Computed values

* GeSiN2O (space group Cc, no. 9), silicon-site gallium, with 25% gallium: SCAN total spin moment m_s of the cell 1 Bohr magnetons, highest spin magnetic moment among all atomic sites 0.287 Bohr magnetons
* Zr2S3Te (space group C2/m, no. 12): rVV10 DOS within ~0.4 eV of E_F 0.229 states/eV per atom
* MoGeSi(110) (space group P4/mmm, no. 123), film 9.2 angstroms in thickness: HSE06 DOS within ~0.2 eV of E_F 0.286 states/eV per atom
* TaCo2Al (space group Fm-3m, no. 225), aluminum-site arsenic, substituted fraction x = 1/8: r2SCAN+rVV10 substitution energy E_sub 1.4 eV
* InGaAl2Se6 (space group Cm, no. 8): SCAN (remark: doubtful: it includes the strain energy of another functional's geometry) ΔH_f -0.7 eV per atom
* AgLiCdSiSe4 (space group I-4): PET-OMAD-S+D3(BJ) (machine-learned potential) ΔH_f -0.5 eV per atom
* BaNiO3 (space group P63mc, no. 186): HSE06 theoretical largest energy gap near the Fermi level 3.221 eV, theoretical energy gap between occupied and unoccupied states 3.221 eV
* Ta2RuNiSn2 (space group I-42d, no. 122): WC theoretical largest energy gap near the Fermi level 0.312 eV, theoretical energy gap between occupied and unoccupied states 0.312 eV
* Y2Mn2ReNiSi4 (space group I-4, no. 82): SevenNet-l3i5 (machine-learned potential) G_H 52.44 GPa, Hill Young's modulus E_H 139.0 GPa, highest Gamma-point phonon wavenumber of the calculated cell 414.3 cm-1, mixing enthalpy with respect to P-4m2 Y2Mn3NiSi4 and P-4m2 Y2Re3NiSi4 3.753 meV/atom, Poisson's ratio from the Hill-averaged bulk and shear moduli 0.326, isotropic aggregate V_P 5.517 km s⁻¹
* Ti2TaMoAl8 (space group Pmm2, no. 25), aluminum-site iron (site 3 of 8), substituted fraction x = 1/16: LDA DOS within ~0.4 eV of E_F 0.558 states/eV per atom, spin polarization around the Fermi energy 1.21 %, total spin moment m_s of the cell 0.615 Bohr magnetons, highest spin magnetic moment among all atomic sites 0.666 Bohr magnetons
* CsInBr3 (space group P-1, no. 2): PET-OMAD-S (machine-learned potential) softest optical mode frequency at q = 0 (negative if unstable) 28.95 cm-1
* V2Mo3 (space group R-3m, no. 166), neutral molybdenum vacancy (next to 4 Mo and 4 V), molybdenum-rich, 35 atoms/cell: PBEsol defect formation energy 3.9 eV
* Mg4Rh2SnGe (space group P-6m2): PBEsol DOS within ~0.2 eV of E_F 0.355 states/eV per atom, G_H 46.63 GPa, Hill Young's modulus E_H 119.8 GPa, c11 187.6 GPa, c12 105.1 GPa, c13 41.46 GPa
* TaNb2Fe8Al (space group P3m1, no. 156), iron-site copper (site 2 of 4), substituted fraction x = 1/24: PET-OMat-S (machine-learned potential) substitution energy E_sub 0.4 eV
* MgI2 (space group P3m1), Se substituting for I (site 3 of 6), 1 in 24: SCAN+rVV10 (remark: doubtful: it includes the strain energy of another functional's geometry) substitution energy E_sub 1.8 eV
* NaBa3RuO6 (space group R-3c, no. 167), ruthenium-site cobalt, substituted fraction x = 1/4: DD-r2SCANH (remark: not the ground state) theoretical largest energy gap near the Fermi level 2.562 eV, theoretical energy gap between occupied and unoccupied states 2.562 eV, total spin moment m_s of the cell 11 Bohr magnetons, highest spin magnetic moment among all atomic sites 2.007 Bohr magnetons
* Ag2FeGeSe4 (space group Pmn21): PBEsol highest spin magnetic moment among all atomic sites 3.006 Bohr magnetons
* LiBeN (space group P21/c, no. 14): N12 ΔH_f -0.7 eV per atom
* IOF3 (space group P212121), Sn substituting for I, 25% Sn: r2SCAN+D3(BJ) total spin moment m_s of the cell 1 Bohr magnetons, highest spin magnetic moment among all atomic sites 0.209 Bohr magnetons
* LiLuS2 (space group R-3m, no. 166), sulfur-site phosphorus, substituted fraction x = 1/14: r2SCAN total spin moment m_s of the cell 1 Bohr magnetons
* FrAuCl3 (space group I4/mmm, no. 139), chlorine-site sulfur (site 1 of 2), substituted fraction x = 1/24: HSE06 total spin moment m_s of the cell 1 Bohr magnetons
* Sc5CN4(001) (space group I4/m, no. 87), film 4.5 angstroms in thickness: TM DOS within ~0.2 eV of E_F 0.413 states/eV per atom
* Ti4InN (space group P21/m, no. 11), indium-site cadmium, substituted fraction x = 1/4: HSE06 substitution energy E_sub 0.6 eV
* SrPdF6(11-20) (space group R-3m, no. 166), film 7.3 angstroms in thickness: HISS ionization potential (IP) 11.4 eV